Computed values

r²SCAN gives Mn_Ga at the perfect screw dislocation in gallium arsenide (space group F-43m, No. 216) (Burgers vector 1/2⟨110⟩, line along ⟨110⟩, core structure: glide set, reconstructed with a double period, one defect per 16.0 Å of line) a distance between Mn and its closest neighboring atom at the core, charge -1 of 2.52 angstrom, a Löwdin Q(Mn), core site, charge state -1 of 1.08 e, a local magnetic moment of Mn at the dislocation core, charge state -1 (Hirshfeld partitioning) of 4.40 Bohr magnetons, a distance from the dislocation core center to the most stable site, q = -1 of 2.7 angstrom and an excess Voronoi cell volume in the defect-free core at its preferred segregation site (charge state -1) of 5.6 %. HSE06 on r2SCAN geometries predicts that the recoil ejection of H from the surface of Si(100)-(2×1):H with one H per dimer Si atom (50° off-normal (outward) kick at a random open azimuth on the outermost H atom, surface bond count 1 (H-Si), 1.18 nm² surface cell at 0 K) (remark: the same calculation in r2SCAN missed its lab check on differences between elements' cohesive energies) has a neutral H removal energy at frozen geometry of 3.49 eV. PBEsol on HSE06 geometries gives a copper atom occupying a gallium lattice site in zinc-blende gallium phosphide (space group F-43m, No. 216) (charge 0, spin 1, about C3v symmetry, nucleus: Cu with 4 P at 2.27 to 2.32 Å, part of the defect and with the most spin) (remark: not checked against measurements; sensitive to the k-mesh; rough, as it's sensitive to the k-mesh) a nuclear quadrupole coupling constant e²qQ/h of ⁶³Cu of 33.1 MHz. DD-PBE0 on HSE06 geometries predicts that a zirconium atom occupying an yttrium lattice site complexed with a germanium atom occupying an yttrium lattice site in cubic yttrium oxide (charge +1, spin 1/2, on the Y site with 6 O at a mean 2.28 Å and the Y site with 6 O at a mean 2.28 Å, about C1 symmetry, nucleus: Y with 6 O at 2.22 to 2.37 Å, 3.81 Å from the atom with the most spin) (remark: this charge is never the stable one; the isotropic part lacks core polarization) has a ⁸⁹Y Fermi contact coupling a_iso of -7.32 MHz and a ⁸⁹Y uniaxial hyperfine constant (A∥ − a_iso)/2 of -0.65 MHz.